First-principles data

r²SCAN on HSE06 geometries predicts that a F–F defect pair ($\mathrm{F_{O}}$–$\mathrm{F_{O}}$) in hexagonal germanium(IV) oxide (charge -1, spin 1/2, about C1 symmetry, nucleus: Ge with 2 O at 1.82 Å, 1 F at 1.83 Å and 1 Ge at 2.67 Å, with the most spin) (remark: this charge is never the stable one) has a ⁷³Ge NQCC (eQV_zz/h) of 55.9 MHz and a site spin magnetisation (Voronoi-cell integration) of 0.288 electrons.